Calculated properties

[PBEsol] C diffusion along the coincidence interface of Rh(111) with TiN(001), 16:11 coincidence cell, rotation angle 4.3°, TiN strained by 2.4% and -0.8% (remark: the same calculation in r2SCAN missed its lab check; an idealized interface): interstitial C Em ∥ [-101] = 1.59 eV, interstitial C Em ∥ [1-21] = 1.59 eV